First-principles data

crystal  space group  method  energy of mixing from Zn2SSe and Mg2SSe in the P-4m2 structure [meV/atom]
MgZn3S2Se2  Fmm2  PBE+D3(BJ)  11.78